Compound, Space group, Case, Method, Remark, Result
InSnSb, "P63mc, #186", "ε_[0001] = -1.2%, uniaxial", r²SCAN, -, "energy relative to the unstrained cell 0.475 meV/atom; uniaxial stress, positive in tension -0.529 GPa"
YAl2, "P6/mmm, #191", -2% equibiaxial strain in (0001), LDA, doubtful, energy relative to the unstrained cell 8.845 meV/atom
α-cristobalite GeO2, "P41212, #92", +2% equibiaxial strain in (110), r²SCAN, -, "energy relative to the unstrained cell 1.612 meV/atom; mean in-plane stress, positive in tension 0.865 GPa"
ZrNbV4, "F-43m, #216", "ε_[111] = +0.5%, uniaxial", PET-OMAD-S (machine-learned potential), -, "energy relative to the unstrained cell 0.015 meV/atom; uniaxial stress, positive in tension 0.114 GPa"
antiferrodistortive SrTiO3, -, "ε_[100] = +2%, uniaxial", rigid-ion Morse (force field), doubtful, "energy relative to the unstrained cell 3.677 meV/atom; uniaxial stress, positive in tension 4.811 GPa"
CaSiTeO6, "P-6c2, #188", "+4.5% [0001] uniaxial strain, lateral dimensions fixed", GGA-PBEsol, -, "energy relative to the unstrained cell 11.05 meV/atom; uniaxial stress, positive in tension 6.319 GPa"
Th2NAsO, P3m1, "+1.5% biaxial strain in the (0001) plane, other dimensions held", GGA-PBEsol, -, "energy relative to the unstrained cell 8.351 meV/atom; mean in-plane stress, positive in tension 4.427 GPa"
LiZrRhSn, F-43m, -1.5% biaxial strain in the (001) plane, GGA-PBEsol, -, "energy relative to the unstrained cell 4.783 meV/atom; mean in-plane stress, positive in tension -3.055 GPa"